Calculated properties

LDA gives W2Al2S5O3 in No. 1 a density of states within about 0.4 eV of the Fermi energy of 0.325 states/eV per atom.

HSE06 gives the Nb-W compound Nb3W in No. 223 a density of states within about 0.4 eV of the Fermi energy of 0.952 states/eV per atom.

HSE12s+SOC gives the Ir-In-Al compound Ir2In2Al in No. 12 a density of states within about 0.4 eV of the Fermi energy of 0.259 states/eV per atom.

r²SCAN predicts that calcium copper oxide (Ca2CuO3) in No. 71 has a density of states within about 0.4 eV of the Fermi energy of 0.134 states/eV per atom.

LDA gives strontium titanium aluminum oxide (Sr3TiAl2O9) in No. 164 (biaxially strained by +1% in the (0001) plane) a density of states within about 0.4 eV of the Fermi energy of 0.566 states/eV per atom.

mBEEF gives the Ag-Pd-Sn compound Ag2PdSn in No. 123 a density of states within about 0.4 eV of the Fermi energy of 0.366 states/eV per atom.

LDA (VWN) gives tantalum tungsten boride (Ta2WB6) in No. 166 a density of states within about 0.4 eV of the Fermi energy of 0.361 states/eV per atom.

HSE12s gives In in No. 166 a density of states within about 0.4 eV of the Fermi energy of 0.345 states/eV per atom.

optB86b-vdW gives Cu9Sn2Rh in Immm a density of states within about 0.4 eV of the Fermi energy of 0.432 states/eV per atom.

HISS predicts that the Sc-Zr-Ru-Co compound ScZrRuCo in No. 99 has a density of states within about 0.4 eV of the Fermi energy of 0.262 states/eV per atom.

r²SCAN gives the Hf-Zr-Ru compound HfZr2Ru3 in No. 123 a density of states within about 0.4 eV of the Fermi energy of 0.297 states/eV per atom.

revTPSS gives Y4Si3Ge in No. 8 a density of states within about 0.4 eV of the Fermi energy of 0.524 states/eV per atom.